Computed values

Crystal & Symmetry & Method & Remark & net magnetic moment μ [μB/atom] \\
\hline
LiMn$_{2}$O$_{3}$ & No. 15 & DFT-PBEsol & not the ground state & 1.33 \\